Computed values

Task: estimate the hybrid DFT (HSE06) result for Sn on Zr's site in monoclinic ZrO2 [P21/c] (charge -1, spin 1/2, about C1 symmetry, nucleus: Zr with 7 O at 2.07 to 2.27 Å, 3.52 Å from the atom with the most spin) (remark: this charge is never the stable one; the isotropic part lacks core polarization).
Answer: ⁹¹Zr anisotropic hyperfine coupling constant b (A∥ = a + 2b) 0.32 MHz

Task: estimate the r²SCAN on HSE06 geometries result for the Ta$_{Hf}$–La$_{Hf}$ complex in HfZrO$_4$ [Pc] (polar orthorhombic phase, Hf and Zr in alternate (001) planes, charge -1, spin 1/2, about C1 symmetry, nucleus: Zr with 7 O at 2.04 to 2.26 Å, 3.45 Å from the atom with the most spin) (remark: hardly checked against measurements for such a metal; the isotropic part lacks core polarization; in a test radical the isotropic part was over 25% off the all-electron value).
Answer: ⁹¹Zr anisotropic hyperfine coupling constant b (A∥ = a + 2b) -0.63 MHz